Q: What does MACE-MPA-0 (machine-learned potential) give for a neutral Mg vacancy in Ba3Mg2Al7 (space group C2/m) (36-atom cell, from the pure elements)?
A: The formation energy is 0.94 eV.

Q: What does MACE-MPA-0 (machine-learned potential) give for neutral antisite cadmium on the zinc sublattice (Cd_{Zn}) (site 1 of 2) in CdZn2Te3 (space group C2221) (supercell size: 24 atoms, reference: pure elements)?
A: The formation energy is 0.10 eV.

Task: estimate the HSE06 result for a neutral Ir vacancy in IrPt3Ge4 (space group Pm) (32-atom cell, from the pure elements) (remark: doubtful: it includes the strain energy of another functional's geometry).
Answer: formation energy 1.41 eV

Q: What does LDA give for a neutral Sn-on-Ge antisite (site 2 of 4) in SnSi5C2Ge4 (space group P1) (24-atom cell, from the pure elements) (remark: doubtful: it includes the strain energy of another functional's geometry)?
A: The formation energy is 0.55 eV.

Task: estimate the r2SCAN result for neutral antisite yttrium on the calcium sublattice (Y_{Ca}) (site 1 of 2) in SrCa2YSe4 (space group P2/m) (supercell size: 32 atoms, reference: pure elements).
Answer: formation energy 0.72 eV

Task: estimate the r2SCAN result for a neutral bromine vacancy (V_{Br}) (site 2 of 2) in titanium dibromide (space group C2/m) (supercell of 36 atoms, under titanium-rich conditions) (remark: doubtful: it includes the strain energy of another functional's geometry).
Answer: formation energy 0.67 eV

Task: estimate the HSE06+D3(BJ) result for a neutral tellurium vacancy (V_{Te}) (site 1 of 4) in Zr3TiTe8 (space group C2/m) (supercell size: 24 atoms, reference: pure elements) (remark: doubtful: it includes the strain energy of another functional's geometry).
Answer: formation energy 3.13 eV

Q: What does r2SCAN+SOC give for neutral antisite zinc on the copper sublattice (Zn_{Cu}) (13-fold site) in TaCu3Zn2 (space group P4/mmm) (supercell size: 24 atoms, reference: pure elements) (remark: doubtful)?
A: The formation energy is -0.03 eV.

Task: estimate the r2SCAN result for a neutral phosphorus vacancy (V_{P}) (site 3 of 5) in In2Al3P5 (space group Cm) (supercell size: 30 atoms, reference: pure elements).
Answer: formation energy 3.03 eV

Task: estimate the HSE06 result for a neutral Pd-on-Ca antisite in CaPdCuGa (space group R3m) (32-atom cell, from the pure elements) (remark: doubtful: it includes the strain energy of another functional's geometry).
Answer: formation energy 1.67 eV

Task: estimate the HSE06 result for neutral interstitial oxygen (O_{i}) in lead zirconate (space group Imma) (supercell size: 30 atoms, reference: pure elements).
Answer: formation energy 3.45 eV

Task: estimate the r2SCAN+D4 result for neutral antisite boron on the phosphorus sublattice (B_{P}) in B4P2AsSb (space group P-4m2) (supercell size: 32 atoms, reference: pure elements) (remark: doubtful: it includes the strain energy of another functional's geometry).
Answer: formation energy 2.99 eV

Q: What does LDA give for neutral antisite gallium on the iridium sublattice (Ga_{Ir}) in HfIrGa5 (space group P4/mmm) (supercell size: 28 atoms, reference: pure elements) (remark: doubtful: it includes the strain energy of another functional's geometry)?
A: The formation energy is 2.37 eV.

Task: estimate the HSE06 result for a neutral indium vacancy (V_{In}) (10-fold site) in SrIr2In9 (space group P6/mmm) (supercell size: 36 atoms, reference: pure elements) (remark: doubtful: it includes the strain energy of another functional's geometry).
Answer: formation energy 1.12 eV

Q: What does PET-MAD-S 1.6 (machine-learned potential) give for neutral antisite tungsten on the molybdenum sublattice (W_{Mo}) in TaWMo2 (space group P4/mmm) (supercell size: 32 atoms, reference: pure elements)?
A: The formation energy is 0.15 eV.

Q: What does SevenNet-l3i5 (machine-learned potential) give for a neutral gallium vacancy (V_{Ga}) (5-fold site) in BaGa3Si (space group I4mm) (supercell size: 45 atoms, reference: pure elements)?
A: The formation energy is 0.68 eV.